Computed values

r2SCAN+D3(BJ)-ATM gives TlRb2SbO4 [#44] (in the Rb2TlPO4 lattice) a theoretical smallest direct gap of 3.345 eV. HSE06 gives Mg2PbSnTe4 [P2/m] a theoretical smallest direct gap of 0.298 eV.